r2SCAN+rVV10 predicts that CuLa2RbSe4 (Cmcm) has a principal EFG component Vzz at the Rb site of -1.28 ×10²¹ V/m², an asymmetry parameter of the electric field gradient at Rb of 0.70, an absolute value of the nuclear quadrupole coupling constant of rubidium of 4.12 MHz, a Rb NQR frequency ν_NQR (highest line) of 2.22 MHz, a principal EFG component Vzz at the La site of 1.16 ×10²¹ V/m² and an asymmetry parameter of the electric field gradient at La of 0.04.
hybrid DFT (HSE06) gives Gd2GeO5 (P21/c) a calculated Eg of 5.63 eV.
hybrid DFT (HSE06) gives OsCa2Tl3O6 (C2/m) a calculated smallest direct gap of 1.20 eV.
DFT (r2SCAN) gives Zn15Cu2Sc2 (R-3m) a C11 of 176 GPa, a C12 of 70.7 GPa, a C13 of 61.7 GPa, a C33 of 184 GPa, a C44 of 46.0 GPa and a C14 of -4.1 GPa.
r2SCAN+rVV10 gives Sc4BBr6 (Pbam) an average volume of scandium atoms by Bader partitioning of 11.0 Å3, an average volume of boron atoms by Bader partitioning of 22.7 Å3 and an average volume of bromine atoms by Bader partitioning of 33.6 Å3.
DFT (r2SCAN) gives Al8Zn5Mo (I-4m2) a volume-normalized absorption cross section of a small nanosphere in water (400–700 nm) of 7.7 μm²/μm³ and a volume-normalized absorption cross section of a small nanosphere in water (700–1350 nm) of 3.1 μm²/μm³.
DFT (r2SCAN) gives Pt2Mo (I4/mmm) a calculated band gap in the presence of spin-orbit coupling of 0.00 eV.
DFT (r2SCAN) gives NpTb2N4 (Pbam) an abs(ms) on Np (SOC, no 4f moments) of 0.96 μB.
DFT (r2SCAN) gives In3Pd2Y (Immm) an average volume of yttrium atoms by Bader partitioning of 15.9 Å3, an average volume of palladium atoms by Bader partitioning of 23.0 Å3 and an average volume of indium atoms by Bader partitioning of 22.4 Å3.
r2SCAN+rVV10 predicts that MnTe (F-43m) has a total magnetic moment per atom of 0.00 μ_B/atom.
hybrid DFT (HSE06) predicts that KSrUBr6 (P-31c) has a calculated Eg of 3.28 eV.
hybrid DFT (HSE06) predicts that Mn2AtCl3 (P-3m1) has a maximum absolute site-projected moment within Mn spheres of 4.54 μB.
DFT (r2SCAN) gives Zn3LiRbO4 (Cm) a convex hull distance ΔE_hull of 6 meV/atom, an energy of cohesion of 3.68 eV atom⁻¹ and a volumetric mass density of 5.16 g/cm³.
DFT (r2SCAN) predicts that Fe3CrHf2 (R-3m) has a C11 of 274 GPa, a C12 of 96.5 GPa, a C13 of 83.2 GPa, a C33 of 235 GPa, a C44 of 67.0 GPa and a C14 of 5.7 GPa.
DFT (r2SCAN) predicts that Ga2Pd8Te (C2/m) has a C11 of 133 GPa, a C12 of 115 GPa, a C13 of 119 GPa, a C22 of 198 GPa, a C23 of 149 GPa and a C33 of 190 GPa.
r2SCAN+rVV10 shifted to the HSE06 gap predicts that AlAuK2Cl6 (C2) has a lowest photon energy with direct absorption coefficient α_dir ≥ 1 μm⁻¹ of 5.98 eV, a calculated absorption onset relative to the band gap of 0.67 eV, a lowest photon energy with direct absorption coefficient α_dir ≥ 10 μm⁻¹ of 6.81 eV, an α_direct at λ = 589 nm of 0.00 per μm and an ideal solar conversion efficiency of a 0.5 micron thick PV cell without phonon-assisted absorption of 0.0 %.
DFT (r2SCAN) predicts that Ir3RuLa2Si4 (P-4m2) has a C11 of 310 GPa, a C12 of 123 GPa, a C13 of 85.9 GPa, a C33 of 192 GPa, a C44 of 110 GPa and a C66 of 140 GPa.
DFT (r2SCAN) predicts that RbVO8P2 (P21/c) has a nearest-neighbour P–O distance of 1.48 Å, a nearest-neighbour V–O distance of 1.57 Å and a nearest-neighbour Rb–O distance of 2.83 Å.
DFT (r2SCAN) gives HfMnCuSe4 (Imma) a plasma frequency ωp of 1.76 eV, an rms electron group velocity at EF of 2.99 ×10⁵ m/s, a λ × ρ0 of 50.7 ×10⁻¹⁶ Ω m², a min. plasma freq. of 1.54 eV, a largest principal value of ωp of 2.02 eV and a product of bulk resistivity and mean free path (ρ0λ) along the optimal axis of 42.7 ×10⁻¹⁶ Ω m².
DFT (r2SCAN) gives Al3CrY3Si2 (P-62m) (remark: metallic, and in good metals electrons carry most of the heat) a Pugh ratio (K/G) of 1.26, a P-wave velocity VP of 6.61 km/s, a transverse acoustic velocity of 4.11 km/s, a Debye-averaged speed of sound of 4.53 km/s, a Debye temperature θD of 500 K and a minimum lattice thermal conductivity of 1.1 W/m·K.
DFT (r2SCAN) predicts that AlCoMgLa2 (P4/mmm) has a principal EFG component Vzz at the Al site of -6.56 ×10²¹ V/m², an asymmetry parameter of the electric field gradient at Al of 0.00, an absolute value of the nuclear quadrupole coupling constant of aluminum of 23.3 MHz and an Al NQR frequency ν_NQR (highest line) of 6.98 MHz.
hybrid DFT (HSE06) predicts that LiCeTe2 (R-3m) has a calculated smallest direct gap of 2.10 eV.
r2SCAN+rVV10 predicts that AlCaRbS3 (Cmcm) has a formation energy from the elements of -1.78 eV atom⁻¹.
DFT (r2SCAN) gives Al3NiSc4 (P4/mmm) a C11 of 127 GPa, a C12 of 67.3 GPa, a C13 of 79.5 GPa, a C33 of 95.4 GPa, a C44 of 73.8 GPa and a C66 of 87.5 GPa.